Simulation summary

Within r²SCAN+rVV10, the lithium samarium zirconium selenide Li3Sm3ZrSe8 (space group No. 166) is found to have a distance to the next valence band of 0.08 eV.